DFT results

formula & space group & case & functional & remark & result \\
\hline
SnSiO$_{4}$ & P$\bar{4}$2$_{1}$m, no. 113 & (001)-plane biaxial strain: +0.75% & GGA-PBE & - & harmonic average of the effective mass of holes over crystal directions 1.592 m0; strain energy 0.941 meV per atom; mean in-plane normal stress in the tension-positive convention 2.301 GPa \\
MgGeSi$_{2}$O$_{6}$ & R3, no. 146 & - & PBE+U & - & harmonic average of the effective mass of holes over crystal directions 1.614 m0 \\
Zr$_{2}$Mg$_{3}$O$_{7}$ & Cmc2$_{1}$, no. 36 & - & GGA-PBEsol & doubtful & harmonic average of the effective mass of holes over crystal directions 2.665 m0 \\
delafossite CuScO$_{2}$ & R$\bar{3}$m, no. 166 & [11$\bar{2}$0]–[1$\bar{1}$00] shear strain: +2.25% & r2SCAN+D3(BJ) & doubtful & harmonic average of the effective mass of holes over crystal directions 0.937 m0 \\